Calculated properties

Compound	Space group	Method	Reflectance (450 nm) [%]	Reflectance (550 nm) [%]	Reflectance (633 nm) [%]	Reflectance (650 nm) [%]
CuAu4Al3	I4/mmm	r²SCAN	72	73	71	72
LaIn	Cmcm	r²SCAN	45	53	52	51
Nb12Sn3As	Pmmm	r²SCAN	54	57	57	57
YRhB4	I4/mmm	r²SCAN	42	48	50	49
Zr2Pd2Cu2InGa	P-4m2	r²SCAN	43	40	49	50
Mg3In7	C2/m	r²SCAN	89	89	89	89
Sr2Ag2Sn3	C2/m	r²SCAN	53	57	58	59
Ca3Pd2Au2	C2/m	r²SCAN	38	49	59	60
Pd3Bi	I4/mmm	r²SCAN	57	60	59	59
Pd2NbIn	P4/mmm	r²SCAN	46	47	57	58
BaPt2Zn	R-3m	r²SCAN	41	46	46	48
HfTa2N	P4/nmm	r²SCAN	49	50	62	64
Sr2GaGeAs	P21/m	r2SCAN+rVV10	38	38	37	37
Sc4MgC2Te	P-6m2	r²SCAN	36	40	37	37
Nb6Mo5Ru	Immm	r²SCAN	56	59	62	62
MgIn8Sn2	C2/m	r²SCAN	77	78	78	78
IrAgZn2	P4/mmm	r²SCAN	48	51	54	54
V5WRu4	P4/mmm	r²SCAN	62	60	60	60
SrNi2As2	I4/mmm	r²SCAN	29	41	54	55
chalcopyrite TlCuSe2	-	r²SCAN	26	30	35	35
2H-Au	-	r²SCAN	51	52	82	87
La8As3Se5	R-3m	r2SCAN+rVV10	24	20	11	9
Ta2CrMn	Fm-3m	r²SCAN	59	54	55	54
ThBeSn	P63/mmc	r²SCAN	46	47	49	51
Au8Zn2Sn	C2/m	r²SCAN	58	70	75	75
Sr2PtAg	Amm2	r²SCAN	43	41	53	53
Ca2MgIr2Al	Ibam	r²SCAN	53	57	60	62
Y6Pd5Zn	Cmmm	r²SCAN	31	45	54	55
Pd3AgBi	P21/m	r²SCAN	50	58	62	62
Zr5CuIn4	P4/mmm	r²SCAN	45	47	47	48
Y2Pd5Cu5	Pmmm	r²SCAN	54	58	61	61
Heusler ScCu2In	-	r²SCAN	33	42	55	56